## Rb2Au6Se3S (space group Cm)
GGA-PBEsol results
calculated band gap: 1.11 eV

## monoclinic Mg2Pt2Ga (space group C2/m, #12)
HSE06 results
calculated band gap: 0.00 eV